Within r2SCAN+rVV10, monoclinic MoO2(10-1) on a rhombohedral Ga2O3(01-12) substrate is found to have a minimum atom–atom distance between film and substrate of 1.87 Å and an interfacial dipole shift of 2.40 eV.